DFT results

We ran DFT-r2SCAN on InTi₈ (I4/mmm, no. 139) and found that its occupation n_3d per Ti atom is 2.9, its centre of gravity of the occupied Ti 3d states with respect to the Fermi energy is -1.16 eV, its occupation n_5s per In atom is 1.2, its centre of gravity of the occupied In 5s states with respect to the Fermi energy is -6.28 eV, its occupation n_5p per In atom is 2.9 and its centre of gravity of the occupied In 5p states with respect to the Fermi energy is -2.43 eV.
When KHTeOF₄ (P2₁, no. 4) is calculated with DFT-HSE06, the computed E_g^dir is 6.97 eV, the computed band gap with SOC is 6.69 eV and the computed direct band gap with SOC is 6.88 eV.
We ran DFT-r2SCAN on Remeika phase Sn₁₃Rh₄Nd₃ and found that its occupation n_5d per Nd atom is 2.3, its centre of gravity of the occupied Nd 5d states with respect to the Fermi energy is -2.81 eV, its occupation n_4d per Rh atom is 8.5, its centre of gravity of the occupied Rh 4d states with respect to the Fermi energy is -2.96 eV, its occupation n_5s per Sn atom is 1.5 and its centre of gravity of the occupied Sn 5s states with respect to the Fermi energy is -7.38 eV.
We ran r2SCAN+U on WZrO₄ (I4₁/amd, no. 141) and found that its B/G is 1.95, its longitudinal sound velocity is 7.28 km s⁻¹, its transverse speed of sound is 4.02 km s⁻¹, its mean acoustic wave velocity is 4.47 km s⁻¹, its Debye temperature θ_D is 607 K and its lower limit of lattice thermal conductivity is 1.8 W/m·K.